Simulation summary

* Ba3Sn5 (Cmcm): r2SCAN shear elastic modulus 20 GPa, modulus of elasticity in tension 50 GPa
* KRh$_{2}$P$_{2}$ (#139): r2SCAN shear elastic modulus 37 GPa, modulus of elasticity in tension 92 GPa
* Fe$_{5}$SiB$_{2}$ (#140): r2SCAN shear elastic modulus 126 GPa, modulus of elasticity in tension 314 GPa
* La$_{3}$As$_{2}$Te (#12): r2SCAN shear elastic modulus 38 GPa, modulus of elasticity in tension 96 GPa